Simulation summary

When monazite-type lanthanum arsenate (space group P21/c) is calculated with DFT (r2SCAN), the ΔE_f is -2.61 eV per atom. Experiment gives LaAsO4 (P21/c) a formation enthalpy of -1556.9 kJ/mol, or -2.6894 eV/atom (298 K).
We ran DFT (r2SCAN) on Ta2AlC MAX phase (space group P63/mmc) (remark: −1.74 eV on another face) and found that its r²SCAN adsorption energy of CO is -2.917 eV.
When the (11-1) surface plane of AgCd2InS4 (silver cadmium indium sulfide) (space group Cm) is calculated with DFT (r2SCAN), the surface energy γ is 0.40 J/m^2.
We ran DFT (r2SCAN) on the (100) surface plane of Sc3AlN (scandium aluminum nitride) (space group Pm-3m) and found that its surface energy γ is 1.52 J/m^2.